Computed values

PtCo$_4$Ir (#164), (11-20)-oriented surface, 7.8 Å thin film | r²SCAN | work function: 4.64 eV
SrTiO$_3$ (STO) (#148), (11-20)-oriented surface, 10.7 Å thin film | r2SCAN+D3(BJ)-ATM+SOC | calculated band gap: 3.95 eV [expt.: bulk SrTiO3 (perovskite): band gap = 3.2 eV (approximate value)]